Computed values

When C14H24N2O16S2 (space group P-1, No. 2) is calculated with r2SCAN+rVV10, the field gradient Vzz (N) is 8.41 ×10²¹ V/m², the field gradient's asymmetry (N) is 0.01, the quadrupole coupling size (N) is 4.15 MHz, the highest NQR line (N) is 3.13 MHz, the field gradient Vzz (S) is -1.82 ×10²¹ V/m² and the field gradient's asymmetry (S) is 0.66.
We ran r²SCAN on Rb2CmNb2O7 (space group Cmcm, No. 63) and found that its field gradient Vzz (Rb) is 2.51 ×10²¹ V/m², its field gradient's asymmetry (Rb) is 0.55, its quadrupole coupling size (Rb) is 8.09 MHz, its highest NQR line (Rb) is 4.24 MHz, its field gradient Vzz (Nb) is -3.24 ×10²¹ V/m² and its field gradient's asymmetry (Nb) is 0.39.
We ran r²SCAN on Ga4Sc3 (space group I4/mmm, No. 139) and found that its field gradient Vzz (Ga) is -6.60 ×10²¹ V/m², its field gradient's asymmetry (Ga) is 0.95, its quadrupole coupling size (Ga) is 27.3 MHz and its highest NQR line (Ga) is 15.5 MHz.
When Ti2CoTe4 (space group C2/m, No. 12) is calculated with r²SCAN, the field gradient Vzz (Co) is -1.73 ×10²¹ V/m², the field gradient's asymmetry (Co) is 0.45, the quadrupole coupling size (Co) is 17.6 MHz, the highest NQR line (Co) is 3.68 MHz, the field gradient Vzz (Ti) is -1.80 ×10²¹ V/m² and the field gradient's asymmetry (Ti) is 0.02.
When FePd2 (space group P-3m1) is calculated with r²SCAN, the field gradient Vzz (Fe) is -0.63 ×10²¹ V/m², the field gradient's asymmetry (Fe) is 0.00, the field gradient Vzz (Pd) is 5.73 ×10²¹ V/m², the field gradient's asymmetry (Pd) is 0.00, the quadrupole coupling size (Pd) is 91.4 MHz and the highest NQR line (Pd) is 27.4 MHz.
We ran r²SCAN on Hf2BSe (space group R-3m) and found that its field gradient Vzz (Hf) is 5.61 ×10²¹ V/m², its field gradient's asymmetry (Hf) is 0.00, its quadrupole coupling size (Hf) is 457 MHz, its highest NQR line (Hf) is 97.9 MHz, its field gradient Vzz (B) is 0.08 ×10²¹ V/m² and its field gradient's asymmetry (B) is 0.00.
We ran r²SCAN on Fe3NbB2 (space group Cmmm, No. 65) and found that its field gradient Vzz (Nb) is 5.95 ×10²¹ V/m², its field gradient's asymmetry (Nb) is 0.68, its quadrupole coupling size (Nb) is 46.0 MHz, its highest NQR line (Nb) is 7.38 MHz, its field gradient Vzz (B) is -0.61 ×10²¹ V/m² and its field gradient's asymmetry (B) is 0.04.
When Hf3Pt12Al (space group P4/mmm) is calculated with r²SCAN, the field gradient Vzz (Al) is -0.05 ×10²¹ V/m², the field gradient's asymmetry (Al) is 0.00, the quadrupole coupling size (Al) is 0.161 MHz and the highest NQR line (Al) is 0.048 MHz.
We ran r2SCAN+rVV10 on Pb3Bi2Po2S4 (space group R-3m) and found that its field gradient Vzz (Bi) is 0.31 ×10²¹ V/m², its field gradient's asymmetry (Bi) is 0.00, its quadrupole coupling size (Bi) is 3.17 MHz, its highest NQR line (Bi) is 0.529 MHz, its field gradient Vzz (Po) is 14.0 ×10²¹ V/m² and its field gradient's asymmetry (Po) is 0.00.
When MoCoSr2O6 (space group P2_1/c, No. 14) is calculated with r2SCAN+U, the field gradient Vzz (Sr) is -3.13 ×10²¹ V/m², the field gradient's asymmetry (Sr) is 0.64, the quadrupole coupling size (Sr) is 23.1 MHz, the highest NQR line (Sr) is 3.72 MHz, the field gradient Vzz (Co) is 10.2 ×10²¹ V/m² and the field gradient's asymmetry (Co) is 0.06.
We ran r²SCAN on CuScSi (space group P-62m, No. 189) and found that its field gradient Vzz (Sc) is 1.96 ×10²¹ V/m², its field gradient's asymmetry (Sc) is 0.89, its quadrupole coupling size (Sc) is 10.4 MHz, its highest NQR line (Sc) is 2.05 MHz, its field gradient Vzz (Cu) is -0.43 ×10²¹ V/m² and its field gradient's asymmetry (Cu) is 0.16.
When SrTl3K3I8 (space group R-3m, No. 166) is calculated with r2SCAN+rVV10, the field gradient Vzz (K) is 0.31 ×10²¹ V/m², the field gradient's asymmetry (K) is 0.56, the quadrupole coupling size (K) is 0.448 MHz, the highest NQR line (K) is 0.235 MHz, the field gradient Vzz (Tl) is 1.82 ×10²¹ V/m² and the field gradient's asymmetry (Tl) is 0.93.
When NiPO4 (nickel(III) phosphate) (space group Pna2_1, No. 33) is calculated with r2SCAN+U, the field gradient Vzz (Ni) is 2.74 ×10²¹ V/m², the field gradient's asymmetry (Ni) is 0.95, the quadrupole coupling size (Ni) is 10.7 MHz, the highest NQR line (Ni) is 6.13 MHz, the field gradient Vzz (P) is -0.28 ×10²¹ V/m² and the field gradient's asymmetry (P) is 0.81.
We ran r²SCAN on ordered ScTe0.5S0.5 (space group R3m, No. 160) and found that its field gradient Vzz (Te) is 5.84 ×10²¹ V/m², its field gradient's asymmetry (Te) is 0.00, its field gradient Vzz (S) is -1.83 ×10²¹ V/m², its field gradient's asymmetry (S) is 0.00, its quadrupole coupling size (S) is 3.08 MHz and its highest NQR line (S) is 1.54 MHz.
When Zn12Ag5Ca2 (space group R-3m, No. 166) is calculated with r²SCAN, the field gradient Vzz (Ca) is 0.27 ×10²¹ V/m², the field gradient's asymmetry (Ca) is 0.00, the quadrupole coupling size (Ca) is 0.266 MHz and the highest NQR line (Ca) is 0.057 MHz.
We ran r²SCAN on Zn5Pd5Mg2 (space group C2/m, No. 12) and found that its field gradient Vzz (Mg) is 0.64 ×10²¹ V/m², its field gradient's asymmetry (Mg) is 0.06, its quadrupole coupling size (Mg) is 3.07 MHz and its highest NQR line (Mg) is 0.920 MHz.
When Zr3GeC2 (space group P6_3/mmc, No. 194) is calculated with r²SCAN, the field gradient Vzz (Ge) is -21.5 ×10²¹ V/m², the field gradient's asymmetry (Ge) is 0.00, the quadrupole coupling size (Ge) is 102 MHz, the highest NQR line (Ge) is 17.0 MHz, the field gradient Vzz (C) is 0.30 ×10²¹ V/m² and the field gradient's asymmetry (C) is 0.00.
When Y8CuAg2 (space group Cm) is calculated with r²SCAN, the field gradient Vzz (Cu) is -3.57 ×10²¹ V/m², the field gradient's asymmetry (Cu) is 0.62, the quadrupole coupling size (Cu) is 19.0 MHz, the highest NQR line (Cu) is 10.1 MHz, the field gradient Vzz (Ag) is -2.88 ×10²¹ V/m² and the field gradient's asymmetry (Ag) is 0.52.
We ran r²SCAN on Pd4Mg4Ba3 (space group Immm, No. 71) and found that its field gradient Vzz (Mg) is 0.40 ×10²¹ V/m², its field gradient's asymmetry (Mg) is 0.86, its quadrupole coupling size (Mg) is 1.91 MHz and its highest NQR line (Mg) is 0.516 MHz.
When FeHfH3 (space group Cmcm, No. 63) is calculated with r²SCAN, the field gradient Vzz (Hf) is -7.20 ×10²¹ V/m², the field gradient's asymmetry (Hf) is 0.78, the quadrupole coupling size (Hf) is 586 MHz, the highest NQR line (Hf) is 117 MHz, the field gradient Vzz (Fe) is -0.85 ×10²¹ V/m² and the field gradient's asymmetry (Fe) is 0.14.
When HfSrSiO5 (space group C2/c, No. 15) is calculated with r²SCAN, the field gradient Vzz (Sr) is 12.6 ×10²¹ V/m², the field gradient's asymmetry (Sr) is 0.88, the quadrupole coupling size (Sr) is 93.2 MHz, the highest NQR line (Sr) is 14.5 MHz, the field gradient Vzz (Hf) is -43.7 ×10²¹ V/m² and the field gradient's asymmetry (Hf) is 0.33.
We ran r²SCAN on La3YPt4 (space group P-1) and found that its field gradient Vzz (Y) is 1.63 ×10²¹ V/m² and its field gradient's asymmetry (Y) is 0.93.
When ULi4K2O6 (space group P-3m1, No. 164) is calculated with r²SCAN, the field gradient Vzz (O) is -1.67 ×10²¹ V/m², the field gradient's asymmetry (O) is 0.81, the quadrupole coupling size (O) is 1.03 MHz and the highest NQR line (O) is 0.282 MHz.
When CrCdF6 (space group R-3, No. 148) is calculated with r2SCAN+U, the field gradient Vzz (F) is 11.4 ×10²¹ V/m² and the field gradient's asymmetry (F) is 0.14.